Simulation summary

Q: What does transition-state theory with Eckart tunneling on PW6B95-D3(BJ)//ωB97X-D3(BJ) give for the gas-phase reaction IrF5I + HI → IrF4I2 + HF (remark: the same calculation in ωB97M-V missed its lab check on rates; overstated, as the saddle lies below the reactants; another path may be far faster; strong spin-orbit coupling is left out)?
A: The log₁₀[k_∞(100 °C)/(cm³ molec⁻¹ s⁻¹)] is -12.6, the log₁₀[k_∞(200 °C)/(cm³ molec⁻¹ s⁻¹)] is -12.7, the log₁₀[k_∞(300 °C)/(cm³ molec⁻¹ s⁻¹)] is -12.6 and the log₁₀[k_∞(400 °C)/(cm³ molec⁻¹ s⁻¹)] is -12.6.